Computed values

Task: estimate the r2SCAN+D3(BJ) result for ZrSn2S4Se2 in P3m1 (+1.5% uniaxial strain along [11-20]).
Answer: frequency of the lowest Γ-point optical mode (negative values denote imaginary frequencies) 20.95 cm^-1

Task: estimate the PET-MAD-S 1.6+D3(BJ) (machine-learned potential) result for Bi2STeCl2 in P3m1, #156 (+2% uniaxial strain along [0001]).
Answer: frequency of the lowest Γ-point optical mode (negative values denote imaginary frequencies) 20.11 cm^-1

Task: estimate the PET-OMAD-S (machine-learned potential) result for SrAl2Bi2 in P6_3/mmc, #194.
Answer: C44 26.43 GPa, Poisson's ratio from the Hill-averaged bulk and shear moduli 0.246, polycrystalline longitudinal sound velocity 3.423 km s⁻¹, vt (polycrystal) 1.987 km s⁻¹ and elastic-constant Debye temperature TD 207.9 K

Task: estimate the r2SCAN meta-GGA result for Cu2GeS2Te in Imm2, #44 (+1% uniaxial strain along [010]).
Answer: longest Te bond length in the first coordination shell 2.625 Å and mean transverse strain ε_trans -0.265 %

Task: estimate the HSE06+D3(BJ) result for HgHI in P1, #1 (remark: without LO-TO splitting).
Answer: ω_max(Γ) 4317 cm^-1

Task: estimate the HSE06 hybrid DFT result for NiCo2Al3 in P4/mmm, #123.
Answer: volume per atom 11 Å³ per atom

Q: What does HSE12s+SOC give for HfNb2CN2 in I4mm, #107?
A: The calculated E_gap is 0.0 eV.

Q: What does GGA-PBEsol give for BaTlSe6I in P-6m2, #187?
A: The formation energy per atom is -0.5 eV per atom.

Task: estimate the BEEF-vdW result for InAuAs2 in P2/m, #10.
Answer: formation energy per atom 0.0 eV per atom

Q: What does DFT-LDA give for RaP2O6 in P-31m, #162 (remark: doubtful: it includes the strain energy of another functional's geometry)?
A: The formation energy per atom is -2.7 eV per atom.

Q: What does GFN1-xTB (tight binding) give for WSSe in R3m, #160 (+1.5% biaxial strain in the (0001) plane, other dimensions held) (remark: doubtful: it relaxed to a cell whose proportions differ from the given one's by over 8%)?
A: The E_strained − E_unstrained is 5.498 meV/atom and the average of the two in-plane principal stresses (tension taken as positive) is 3.252 GPa.

Task: estimate the SevenNet-l3i5 (machine-learned potential) result for Na2BaSrSb2 in P-4m2, #115.
Answer: volume per atom 40 Å³ per atom

Q: What does TASK give for Sr3Mg2Cu2As4 in P-3m1, #164?
A: The calculated E_gap is 1.1 eV.

Q: What does GGA-PBEsol give for Rb2HfF4Cl2 in C2/m, #12?
A: The volume per atom is 22 Å³ per atom.

Task: estimate the vdW-DF3-opt1 result for K2LiInBr2Cl4 in P1.
Answer: calculated E_gap 3.1 eV

Task: estimate the DFT-LDA result for V2MoCr in Fm-3m.
Answer: electronic DOS in a window of about ±0.2 eV centered on the Fermi energy 0.817 states/eV per atom and ⟨vF⟩ 5.284 10⁵ m/s

Q: What does RPA@r2SCAN give for RhIrAl2 in Fm-3m, #225?
A: The formation energy per atom is -1.1 eV per atom.

Q: What does r2SCAN meta-GGA give for TaNb3V in Cm, #8?
A: The electronic DOS in a window of about ±0.4 eV centered on the Fermi energy is 1.411 states/eV per atom, the maximum zone-centre vibrational frequency of the computational cell is 200.2 cm^-1 and the excess enthalpy over a mechanical mixture of I4/m TaNb4 and I4/m TaV4 is 34.73 meV/atom.

Q: What does HSE06 hybrid DFT give for ScAg2Si2 in I4/mmm, #139?
A: The electronic DOS in a window of about ±0.2 eV centered on the Fermi energy is 0.199 states/eV per atom, the arithmetic mean of the Voigt and Reuss shear moduli is 46.31 GPa, the Young's modulus (Voigt–Reuss–Hill average) is 121.5 GPa, the C11 is 150.7 GPa, the C12 is 87.10 GPa and the C13 is 77.72 GPa.

Task: estimate the GGA-PBEsol result for Y2Au2SO3 in Pm, #6 (remark: doubtful: the cell and its end members may not have kept one structure).
Answer: excess enthalpy over a mechanical mixture of R-3m YAuO2 and R-3m YAuS2 78.64 meV/atom

Q: What does HSE06 hybrid DFT give for IrRhCdGa in F-43m, #216?
A: The frequency of the lowest Γ-point optical mode (negative values denote imaginary frequencies) is 150.2 cm^-1.

Q: What does HSEsol give for Sc2PSe in P4/mmm, #123?
A: The calculated E_gap is 0.0 eV.

Task: estimate the DFT-LDA result for CaSn2S3 in I4/mmm (remark: without LO-TO splitting).
Answer: ω_max(Γ) 228 cm^-1

Task: estimate the GGA-PBEsol result for K3AlP2 in Ibam (remark: doubtful).
Answer: total (electronic + ionic) dielectric constant 11